Compound  System  Functional  Remark  Result
antipolar orthorhombic (Pbca) HfO2 with Si on 6.25% of the cation sites  clamped to the polar phase's (111) plane at +2% biaxial strain, in its own lowest orientation, one quasi-random Hf30Si2O64 cell  r2SCAN+rVV10  -  effective coordination number (ECN) of Si 4.3; average bond length of Si 1.727 Å; effective coordination number (ECN) of Hf 6.7; average bond length of Hf 2.144 Å; effective coordination number (ECN) of O 3.1; average bond length of O 2.092 Å
monoclinic ZrO2 (P21/c) alloyed with Si at 6.25% of the metal sites  epitaxial constraint: polar phase (111), biaxial strain -1%, orientation of lowest energy for this phase, 1 SQS, Zr30Si2O64  r2SCAN+rVV10  the monoclinic phase is strongly distorted  effective coordination number (ECN) of Si 4.0; average bond length of Si 1.669 Å; effective coordination number (ECN) of Zr 6.2; average bond length of Zr 2.124 Å; effective coordination number (ECN) of O 2.9; average bond length of O 2.072 Å
monoclinic (P21/c) Hf0.5Zr0.5O2 with Si on 6.25% of the cation sites  clamped to the polar phase's (001) plane at +3% biaxial strain, in its own lowest orientation, one quasi-random Hf15Zr15Si2O64 cell  r2SCAN+rVV10  -  effective coordination number (ECN) of Si 4.0; average bond length of Si 1.670 Å; effective coordination number (ECN) of Hf 6.4; average bond length of Hf 2.125 Å; effective coordination number (ECN) of Zr 6.5; average bond length of Zr 2.140 Å